Computed values

PdCuGe (space group No. 12) by r²SCAN -> plasma frequency 4.98 eV, rms Fermi velocity 7.62 ×10⁵ m/s, resistivity times mean free path 15.8 ×10⁻¹⁶ Ω m², lowest plasma frequency 4.45 eV, highest plasma frequency 5.61 eV, resistivity times mean free path along best axis 12.5 ×10⁻¹⁶ Ω m²
La2CoIr3Ge4 (space group No. 115) by r²SCAN -> plasma frequency 2.76 eV, rms Fermi velocity 3.22 ×10⁵ m/s, resistivity times mean free path 23.6 ×10⁻¹⁶ Ω m², lowest plasma frequency 1.48 eV, highest plasma frequency 3.21 eV, resistivity times mean free path along best axis 18.3 ×10⁻¹⁶ Ω m²